Simulation summary

Crystal	Symmetry	Case	Theory	Remark	Result
TiGeO4	Cmmm, #65	temperature: 300	Boltzmann equation in r2SCAN	-	BTE-calculated mean phonon thermal conductivity κph at 300 K using the r²SCAN functional 18.99 W m-1 K-1; lattice thermal conductivity along the least conductive direction at 300 K (BTE, r2SCAN) 12.81 W m-1 K-1; r2SCAN Boltzmann-transport lattice thermal conductivity anisotropy (highest/lowest direction) at 300 K 2.16; average phonon linewidth-to-frequency ratio at 300 K from the Boltzmann transport equation with r2SCAN 2.34 %; Wigner coherence term as a fraction of the total lattice thermal conductivity at 300 K (r2SCAN, Boltzmann transport) 2.55 %
Ca4Cu3Ga	Pmm2, #25	-	r2SCAN+rVV10	-	modulus of elasticity in shear 18 GPa; elastic modulus (E) 46 GPa
BiZn2O2(AsO4)	Pnma, #62	-	r2SCAN+rVV10	-	enthalpy of formation -1.54 eV/atom
Hg4TeSe2S	I-42m, #121	-	r²SCAN	-	magnetization M 0.00 μB per atom
Ti3B3N	Cmcm, #63	-	r2SCAN+rVV10	-	enthalpy of formation -1.34 eV/atom
Sc3GeN2	P-3m1	temperature: 300	r²SCAN	without scattering by electrons; metallic, and in good metals electrons carry most of the heat; the lattice part leaves out scattering by electrons, so may be too high	maximum directional lattice thermal conductivity at 300 K from the Boltzmann transport equation with r2SCAN 5.86 W m-1 K-1; isotopically pure average lattice thermal conductivity at 300 K (r2SCAN, BTE) 5.48 W m-1 K-1; BTE-calculated LTC along the a axis at 300 K using r2SCAN 5.86 W m-1 K-1; lattice thermal conductivity along the b axis at 300 K (BTE, r2SCAN) 5.86 W m-1 K-1; κL along c at 300 K (r2SCAN-BTE) 4.44 W m-1 K-1
SnGe2O6	P42/mnm	temperature: 900, bands: hse06, carriers: holes, doping: 19	r2SCAN's bands fitted to HSE06's (with spin-orbit coupling)	-	HSE06+SOC band gap of the bands used 3.31 eV
Li3Ta12O31	Pm, #6	-	r²SCAN	-	V/N 12.8 Å3/atom